formula	symmetry	system	expt.	method	remark	result
CsRbAg2F6	I422, tetragonal	-	-	DFT-LDA	doubtful	density of states N(E) averaged over approximately E_F ± 0.4 eV 0.254 states/eV per atom
InAl2P3	Cmc2_1, orthorhombic	biaxially strained by -2.25% in the (001) plane	-	GGA-PBE	-	hole conductivity effective mass (directional harmonic mean) 0.369 m_e; strain energy 12.24 meV atom⁻¹; average in-plane normal stress (+ tensile, − compressive) -3.980 GPa
InGaAlN3	Cc, monoclinic	-	-	vdW-DF2	-	V/N 13.5 A^3/atom
Tl3AsO3	R3m	-	-	GGA-PBEsol	-	wavenumber of the lowest-lying optical phonon at the Brillouin zone centre (negative if imaginary) 16.04 cm-1; direction-averaged optical dielectric constant 7.838; static refractive index n(0) averaged over directions 2.800
B2 TiZn	Pm-3m	-	-	PET-OMat-S (machine-learned potential)	-	G_Hill 50.67 GPa; Young's modulus (Voigt–Reuss–Hill average) 132.0 GPa; c11 136.9 GPa; c12 98.65 GPa; c44 94.90 GPa; Poisson's ratio (Voigt–Reuss–Hill average) 0.302
CSi2N4	P2_1/m, monoclinic	+1% [010] uniaxial strain	-	GFN1-xTB (tight binding)	-	wavenumber of the lowest-lying optical phonon at the Brillouin zone centre (negative if imaginary) 169.3 cm-1
Sn4S5Se3	Cm, monoclinic	at 1 GPa	-	PBE+D3(BJ)	-	cell length a 24.02 angstrom; cell parameter along the b axis 3.718 angstrom; c 6.425 angstrom; theoretical density 5.231 g/cc; average nearest-neighbor distance ⟨d_NN⟩ 2.614 angstrom; d_min(Se–first shell) 2.688 angstrom
1T-HfS2	P-3m1, trigonal	-	band gap 2.0 eV (indirect)	HSE06@PBE	-	computed E_g 1.75 eV